Simulation summary

single Nb-for-Ta substitution 1.2 Å under the terminating Si plane of TaSi2(10-12)
functional: rev-vdW-DF2
remark: this method missed its lab check on pure metals
substitution energy (Nb taken from solid Nb, Ta returned to solid Ta): -0.26 eV
segregation energy (from the like site 4.2 Å deep, negative if this site is favored): -0.03 eV

Sc-doped Pt(111) (one substitutional dopant, site 2.3 Å below the surface)
functional: BEEF-vdW on rescaled rev-vdW-DF2 geometries
remark: the same calculation in rev-vdW-DF2 missed its lab check on pure metals
substitution energy (Sc taken from solid Sc, Pt returned to solid Pt): -4.55 eV
segregation energy (from the like site 4.6 Å deep, negative if this site is favored): -0.36 eV

single Sc-for-Ta substitution 4.0 Å under the terminating Al plane of Al3Ta(110)
functional: BEEF-vdW on rescaled rev-vdW-DF2 geometries
remark: the same calculation in rev-vdW-DF2 missed its lab check on pure metals
substitution energy (Sc taken from solid Sc, Ta returned to solid Ta): -0.05 eV

substitutional Zr atom in the top layer of Rh(110)
functional: BEEF-vdW on rescaled rev-vdW-DF2 geometries
remark: the same calculation in rev-vdW-DF2 missed its lab check on pure metals
substitution energy (Zr taken from solid Zr, Rh returned to solid Rh): -2.57 eV
segregation energy (from the like site 5.2 Å deep, negative if this site is favored): -0.28 eV

H substituting for one Si atom at a depth of 3.4 Å in Si/Ti-terminated TiSi(210), axes b < c < a, H sits at the side of the vacancy, whose formation is included
functional: RPBE on rescaled rev-vdW-DF2 geometries
remark: the same calculation in rev-vdW-DF2 missed its lab check on pure metals
substitution energy (H taken from gaseous ½ H2, Si returned to solid Si): 1.84 eV
segregation energy (from the like site 5.0 Å deep, negative if this site is favored): -0.03 eV

Pd in place of one Sc atom in the top plane of the Sc-terminated ScSi(010) surface, axes c < a < b
functional: rev-vdW-DF2
remark: this method missed its lab check on pure metals
substitution energy (Pd taken from solid Pd, Sc returned to solid Sc): 0.85 eV
segregation energy (from the like site 4.8 Å deep, negative if this site is favored): -0.65 eV

substitutional Pt at a lattice site 4.0 Å below the ferromagnetic Ni(111) surface
functional: r2SCAN+rVV10 on rescaled rev-vdW-DF2 geometries
remark: the same calculation in rev-vdW-DF2 missed its lab check on pure metals
substitution energy (Pt taken from solid Pt, Ni returned to ferromagnetic solid Ni): -0.21 eV

C49-TiSi2(021), Si-terminated, with one Si at 0.3 Å depth replaced by Ru, axes labelled so that a < c < b
functional: r2SCAN+rVV10 on rescaled rev-vdW-DF2 geometries
remark: the same calculation in rev-vdW-DF2 missed its lab check on pure metals; the real surface would probably be partly covered by its own adatoms
substitution energy (Ru taken from solid Ru, Si returned to solid Si): 0.72 eV
segregation energy (from the like site 5.1 Å deep, negative if this site is favored): -0.11 eV

substitutional Zr on the Ni site in amorphous Ni55W45, mean of the per-site values
functional: PBEsol on r2SCAN geometries
remark: not checked against measurements; a learned potential made the glass
substitution energy (against bulk Zr and bulk Ni): 0.56 eV

substitutional In on the Ta site in amorphous Ta40W35Si25, mean of the per-site values
functional: r²SCAN
remark: not checked against measurements; a learned potential made the glass; only 2 sites gave a value
substitution energy (against bulk In and bulk Ta): 1.96 eV

Pt_Ti in Ti5Si3(0001) (Si/Ti-terminated, site depth 0.2 Å)
functional: RPBE on rescaled rev-vdW-DF2 geometries
remark: the same calculation in rev-vdW-DF2 missed its lab check on pure metals
substitution energy (Pt taken from solid Pt, Ti returned to solid Ti): -0.98 eV
segregation energy (from the like site 5.1 Å deep, negative if this site is favored): -1.31 eV

Ga in place of one Si atom 1.6 Å below the Ni/Si-terminated NiSi(010) surface, axes b < a < c
functional: BEEF-vdW on rescaled rev-vdW-DF2 geometries
remark: the same calculation in rev-vdW-DF2 missed its lab check on pure metals
substitution energy (Ga taken from gaseous GaH3 minus 3/2 H2, Si returned to solid Si): -0.95 eV
segregation energy (from the like site 5.0 Å deep, negative if this site is favored): 0.11 eV